Calculated properties

- dissociation of adsorbed N2H4 into 2 adsorbed NH2 on Mo(110) at a Cl precoverage of 5.3 nm⁻², 1.12 nm² cell: optB88-vdW//rev-vdW-DF2 (remark: the same calculation in rev-vdW-DF2 missed its lab check on clean surfaces' barriers; the layer rearranges into a higher form than its reference, and a lower one may exist) activation barrier from the adsorbed reactant 0.24 eV, reverse activation barrier from the separately adsorbed products 2.53 eV, energy of the transition state less that on the clean surface, both relative to the gas 0.22 eV
- WSi2 (I4/mmm), migration of the C interstitial, in the fastest direction, within the (001) plane, under 1 bar each of CH4 and H2, as if the solution stayed dilute and no compound formed: r²SCAN+rVV10 + harmonic transition-state theory on rescaled r²SCAN geometries and vibrations (remark: not checked against measurements) log10 of the permeability in atoms/(m s) (100 °C) -59.2, log10 of the permeability in atoms/(m s) (400 °C) -20.5, log10 of the permeability in atoms/(m s) (800 °C) -2.2
- bare Ru(10-10), recoil ejection of Ru from the surface, kick along the outward normal to the Ru atom, which has 8 Ru-Ru bonds to the surface and is outermost, 0.92 nm² cell at 0 K: r²SCAN molecular dynamics (remark: this method missed its lab check on differences between elements' cohesive energies; r2SCAN probably overstates the slab's magnetism; from the kinematics of one elastic head-on hit from behind, so not a sputtering threshold) minimum He ion energy to give the threshold recoil 54.4 eV, minimum Ne ion energy to give the threshold recoil 14.4 eV, minimum Ar ion energy to give the threshold recoil 9.81 eV, minimum Kr ion energy to give the threshold recoil 8.04 eV, minimum Xe ion energy to give the threshold recoil 8.11 eV, minimum electron energy to give the threshold recoil 287 keV
- clean Al(111) surface, surface Al atom (bonded to 7 Al, and to Cl of the adsorbate; 0.3 Å above the adsorbate-free surface's top heavy atom; one of 2 alike) beside intact adsorbed Si2Cl6, coverage 0.91 per nm²: RPBE ΔSCF on r²SCAN+rVV10 geometries (remark: its lab check passed, but had no case like this; partly dissociated, with a bond stretched by over 18%; at best metastable, as a reacted form is lower) core-level Al 2p3/2 binding energy (from the Fermi level, calibrated to one measured line) 73.09 eV, core-level Al 2p3/2 binding-energy shift (relative to the substrate's own line) 0.45 eV
- bond scission in CH3C(CH2)N* to give CH3CN* and CH2* on Si-terminated CoSi2(111) with a pre-existing N adlayer of 5.4 atoms per nm², 1.12 nm² cell: harmonic transition-state theory on r²SCAN+rVV10//rev-vdW-DF2 (remark: the same calculation in rev-vdW-DF2 missed its lab check on clean surfaces' barriers; the surface itself rearranges; the layer has a lower arrangement that the search missed; the barrier may be too high, as the path starts above the reactants' lowest state; may include a further rebuilding of the surface; the layer is metastable) log10 of the forward rate constant in s⁻¹ (200 °C) -17.1, log10 of the forward rate constant in s⁻¹ (300 °C) -11.8, log10 of the forward rate constant in s⁻¹ (400 °C) -8.1
- GaP (F-43m), C_P substitutional defect at a 30° Shockley partial with P core, Burgers vector 1/6⟨112⟩, line along ⟨110⟩, glide plane (111), core structure: glide set, with its core atoms paired along the line, one defect per 15.4 Å of line: dielectric-dependent r²SCAN hybrid on r²SCAN geometries (remark: the same calculation in r2SCAN missed its lab check in Si; includes the potential of a charged line, which depends on the cell) binding energy to the dislocation (positive if they attract, charge -1) 0.53 eV
- amorphous In-Ga-O with In:Ga = 1:5, Ga atom (bonded to 5 O; 2.57 Å from the defect) at interstitial H (charge -1; as a hydroxyl; nearest metals Ga at 2.6 Å, Ga at 2.6 Å, Ga at 2.8 Å, Ga at 2.8 Å and In at 3.0 Å): HSE06 on r²SCAN geometries (remark: such values missed their lab check; a learned potential made the glass; the structure isn't a minimum in HSE06; metals trap two of the electrons, and in HSE06 such forms are almost never as stable as charge +1; includes a lasting rearrangement of the glass) quadrupole coupling C_Q of ⁷¹Ga 16.3 MHz
- baddeleyite (ZrO2), Cl(O)-H(i) associate, charge -1, spin 1/2, on the O site with 3 Zr at a mean 2.09 Å, about C1 symmetry, nucleus: Cl with 1 H at 2.42 Å, 4 Zr at 2.44 to 2.85 Å and 3 O at 2.55 to 2.77 Å, part of the defect, 2.47 Å from the atom with the most spin: HSE06 quadrupole coupling eQVzz/h of ³⁵Cl 11.8 MHz, field-gradient asymmetry η 0.39, net spin on the atom (in its Voronoi cell) 0.021 electrons, net s spin on the atom (in its PAW sphere) -0.001 electrons, net p spin on the atom (in its PAW sphere) -0.004 electrons, net d spin on the atom (in its PAW sphere) 0.006 electrons
- In-Ga-Zn oxide (amorphous, 3:2:1 metal atomic ratio), O atom (bonded to 1 In and 3 Ga at 1.91 to 2.13 Å), defect-free, quenched sample 7: r²SCAN with semicore states (remark: such values missed their lab check; a learned potential made the glass) quadrupole coupling C_Q of ¹⁷O 1.52 MHz
- monoclinic HfO2 (P21/c), Nb on Hf's site, charge 0, spin 1/2, about C1 symmetry, nucleus: O with 1 Nb at 2.00 Å and 2 Hf at 2.07 to 2.13 Å, 2.0 Å from the atom with the most spin: HSE06 principal ¹⁷O hyperfine value (smallest in size) -3.18 MHz, principal ¹⁷O hyperfine value (middle in size) 6.18 MHz, principal ¹⁷O hyperfine value (largest in size) 9.54 MHz, core-polarization part of the isotropic ¹⁷O hyperfine coupling 0.40 MHz
- TaN (Fm-3m), unsupported (111) film with a thickness of 2.92 nm, made, 23 atomic layers, both faces Ta-terminated: RPBE on rescaled r²SCAN geometries (remark: not checked against measurements) excess energy over the bulk crystal (0 K, surplus atoms referred to Ta metal) 0.103 eV/atom, excess energy per nominal surface area (0 K, surplus atoms referred to Ta metal) 2.23 J/m²
- Mg3CdTe4 (P-43m), Ti(i) defect, an ordered alloy: r²SCAN+rVV10 with HSE06 band edges (remark: a lower state may be missing; a further charge may be stable) lowest stable charge 0.00 e
- hydroxylated rutile SnO2(110), with 4.7 terminal OH and 4.7 bridging OH per nm², C atom (in C2H6GaO; bonded to 2 H, C and Ga) of the adsorbed product of the step O-GaEt2* + H2O → O-GaEt(OH)* + C2H6 (earlier: GaEt3 binds at O-H and loses Et as C2H6), coverage 0.78 per nm²: PBEsol ΔSCF on r²SCAN+rVV10 geometries (remark: its lab check passed, but had no case like this; the product may have lower forms) core-level C 1s binding energy (from the vacuum level of the adsorbate-free surface, calibrated to one measured line) 289.35 eV
- a 2-atom Fe cluster on bare Ge(100), with buckled dimers (p(2×2)), lowest form found, including any reaction with the surface: PBEsol (remark: the same calculation in r2SCAN+rVV10 missed its lab check; an atom lies within the surface; it reacts with the surface, and a lower structure may well be missing) energy per atom relative to the bulk metal 1.00 eV, binding energy per atom against free atoms (positive if bound) 4.66 eV
- CH3C(O)OOH + GeF(OH)(GeH3)2 reaction yielding CH3COOH + GeF(OH)(GeH3)(OGeH3) in water, undissociated molecules at 1 mol/L in pure water, no explicit solvent: ωB97M-V/C-PCM//B3LYP-D4 (remark: checked against only a few measurements) Gibbs energy of reaction at 25 °C -372.9 kJ/mol
- amorphous In-Ga-Zn oxide (In:Ga:Zn = 2:3:1), Ga atom (bonded to 4 O; 3.98 Å from the defect) at an O vacancy (charge 0; the missing O was bonded to 2 In and 2 Ga; nearest metals Ga at 1.6 Å, In at 2.0 Å, In at 2.2 Å, Ga at 2.2 Å and Zn at 3.5 Å): HSE06 on r²SCAN geometries (remark: such values missed their lab check; a learned potential made the glass) quadrupole coupling C_Q of ⁷¹Ga 20.2 MHz
- bare wurtzite ZnO(10-10), adsorbed product of the step SiH2(NEt2)2 → SiH2(NEt2)* + NEt2*, coverage 0.75 per nm²: r²SCAN on r²SCAN+rVV10 geometries (remark: the product may have lower forms) shift of the vacuum level by the adsorbate (relative to the adsorbate-free surface) -1.06 eV
- gaseous CH3CHF, name: 1-fluoroethyl radical: binary-encounter-Bethe (BEB) theory on G0W0 levels//ωB97X-D3(BJ) (remark: this method missed its lab check) peak total electron-impact ionization cross section 6.46 Å²
- Y-doped InGaZnO4 (R3m, 11.1% of Zn sites substituted, 1.4×10²¹ cm⁻³), crystal with Ga and Zn in separate layers, periodic array of neutral dopants, at the undoped r2SCAN lattice, no spin-orbit coupling: LAK on r²SCAN geometries (remark: the same calculation in HSE06 missed its lab check) Fermi level above the valence band edge 3.466 eV, rise of the absorption edge 1.499 eV, optical effective mass of the electrons 0.469 m_e, unscreened plasma energy 2.00 eV
- a-HfO2/a-In3GaZn2O8 stack, O atom (bonded to 2 Zn at 1.99 to 2.04 Å, 1 Hf at 2.12 Å and 1 In at 2.22 Å; 2.8 Å from the defect's centre; 1.1 Å into the amorphous In3GaZn2O8 from the interface) at an O vacancy with added NH (charge 0; 0.1 Å into the amorphous In3GaZn2O8 from the interface) in a stack: PBEsol ΔSCF on HSE06 geometries (remark: atoms' shifts narrowly missed their lab check; one small model of the interface; a lower structure may be missing) core-level O 1s binding-energy shift (relative to the mean line inside the amorphous In3GaZn2O8 without the defect) -0.41 eV, initial-state part of the O 1s shift (relative to the mean line inside the amorphous In3GaZn2O8 without the defect) -0.37 eV, final-state (screening) part of the O 1s shift (relative to the mean line inside the amorphous In3GaZn2O8 without the defect) -0.04 eV
- alpha-Al2O3, Ca(Al)-Mg(Al) associate, charge -1, spin 1/2, about C1 symmetry, nucleus: O with 2 Al at 1.85 to 1.92 Å, 1 Mg at 1.99 Å and 1 Ca at 2.12 Å, with the most spin: DD-PBE0 on HSE06 geometries isotropic ¹⁷O hyperfine coupling a -77.4 MHz, axial ¹⁷O hyperfine coupling b (A∥ = a + 2b) -84.5 MHz, quadrupole coupling eQVzz/h of ¹⁷O -8.82 MHz, net spin on the atom (in its Voronoi cell) 0.513 electrons
- Si(110) slab with H atoms on the remaining surface sites, band of the antisymmetric stretch of H bonded to B and Ge (one mode per cell) at the reacting site after the step B2H6(g) → BH3* + BH3(g) (at two bonded surface atoms (bare Ge and bare Ge)), 1.3 nm² cell: PBEsol (remark: the product may have lower forms) harmonic wavenumber 1305 cm-1
- TiB2(0001)/w-Ga0.67Sc0.33N(0001)/TiB2(0001) junction in short circuit with Ti termination of both electrodes, 8 cation planes thick, ordered alloy with zigzag chains of the rarer cation, AlB2-type TiB2 strained to fit the film, single domain: PBEsol on r²SCAN+rVV10 geometries (remark: the same calculation in HSE06 missed its lab check; the electrode is strained by up to 5.3%; an interface reacted; rough, as the potential in the film isn't linear) electron barrier (interface that the polarization points away from) 0.66 eV, electron barrier (interface that the polarization points toward) 1.00 eV, hole barrier (interface that the polarization points away from) 2.33 eV, hole barrier (interface that the polarization points toward) 1.99 eV
- amorphous Ga-Zn-O with Ga:Zn = 1:2, Ga atom (neighbours O at 1.83, 1.89 and 1.93 Å; nearest metal Zn at 2.74 Å; 2.14 Å from the defect) with the most spin in its sphere at an O vacancy holding one H (charge 0; as H on metal; the missing O was bonded to 2 Ga and 1 Zn; nearest metals Zn at 1.7 Å, Ga at 2.1 Å, Ga at 2.1 Å, Ga at 3.4 Å and Zn at 3.4 Å): HSE06 on r²SCAN geometries (remark: a learned potential made the glass; it may ionize in a larger cell; this form is never the stable one in HSE06) net s spin on the atom (in its PAW sphere) 0.170 electrons, net p spin on the atom (in its PAW sphere) 0.118 electrons, net d spin on the atom (in its PAW sphere) 0.004 electrons